First-principles data

formula & system & method & remark & result \\
\hline
a-SiO2 with an OH site density of 4.1 sites/nm² & reaction O-H* + Hf(MeCp)2Me(OMe) → O-Hf(MeCp)2Me* + MeOH (Hf(MeCp)2Me(OMe) = methoxo(methyl)bis(methylcyclopentadienyl)hafnium) at a full inhibitor layer of bis(dimethylamino)dimethylsilane (bound by SiMe2(NMe2)2 + H* → SiC4H12N* + C2H7N; 2.1 per nm²), less one molecule per cell,, in-plane cell area 1.45 nm² & r²SCAN+rVV10 & one patch of a glass that a learned potential made; the reference layer relaxed to a lower form; the slab has a lower form & shorter active H-O distance in the transition state 1.15 Å; reacting H-O distance at the transition state (longer of two) 1.23 Å; shorter active Hf-O distance in the transition state 2.12 Å; reacting Hf-O distance at the transition state (longer of two) 2.62 Å \\
a-Si3N4 with 4.3 NH2/nm² and 4.3 NH/nm² & reaction N-H* + MoO2(acac)2 → N-MoO2(acac)* + Hacac (MoO2(acac)2 = bis(acetylacetonato)dioxomolybdenum) at a full inhibitor layer of acetylacetone (enol) (bound by Hacac + NH2* → C5H7O2* + NH3; 3.4 per nm²), less one molecule per cell,, in-plane cell area 1.16 nm² & r²SCAN+rVV10 & one patch of a glass that a learned potential made; the slab has a lower form & reacting H-O distance at the transition state 1.12 Å; reacting Mo-N distance at the transition state 2.16 Å; reacting N-H distance at the transition state 1.45 Å; shorter active Mo-O distance in the transition state 2.12 Å; reacting Mo-O distance at the transition state (longer of two) 3.41 Å \\